Calculated properties

L12 TiPt3 (Pm-3m), -1.2% biaxial strain in the (001) plane | r2SCAN | lowest q = 0 optical phonon frequency ν_opt (minus sign if imaginary): 95.13 1/cm
In3GaN4 (P2/m, No. 10) | PBEsol | DOS within ~0.4 eV of EF: 0.048 states/eV per atom
In5AlSb6 (Cm, No. 8) | LAK (remark: doubtful: it includes the strain energy of another functional's geometry) | heat of formation: -0.30 eV atom⁻¹
LiSbS2 (R-3m, No. 166) | PBEsol | density: 4.047 g/cm³ | mean nearest-neighbour distance: 2.688 Å | unit cell dimension a: 3.848 Å | c: 18.51 Å | mean distance d_avg of the 6 nearest atoms from the S site: 2.705 Å